SiHN(CH3)2(ads) → SiN(CH3)2(ads) + H(ads) on the W(110) surface by rev-vdW-DF2 → dTS(Si-H), breaking bond 1.95 angstrom, ν‡ (magnitude of the imaginary frequency, fixed slab) 418 1/cm, net Bader charge on the adsorbate in the activated complex -0.33 e
one Bi atom on free-standing graphene with a 555-777 divacancy by HSE06+rVV10 on r2SCAN+rVV10 geometries (remark: the same calculation in r2SCAN+rVV10 missed its lab check) → adsorption energy at the most stable site, relative to the isolated atom (positive = bound) 0.93 eV, energy at the top of the pass-through barrier, relative to the atom far from the sheet 7.72 eV, energy of the lowest-energy site referenced to the adatom on the pristine sheet -0.73 eV, transition-state energy for passing through the sheet, relative to an adatom on the pristine sheet 7.92 eV
Si-terminated IrSi(011) with subsurface interstitial H, axes b < a < c, 1.3 H atoms/nm², most stable site 2.15 to 4.3 Å deep by rev-vdW-DF2 → maximum host-atom displacement 0.26 angstrom, host-lattice strain energy 0.17 eV
a-Al2O3 with an OH site density of 7.2 sites/nm², reaction InCp → In* + C5H5* (InCp = (cyclopentadienyl)indium), lateral cell area: 1.11 nm² by r2SCAN+rVV10 (remark: this method missed its lab check on barriers; a higher saddle may lie on the way; one patch of a glass that a learned potential made; other bonds change too; the adsorbed molecule has a nearly broken bond; the slab has a lower form) → activation energy from the adsorbed state 0.89 eV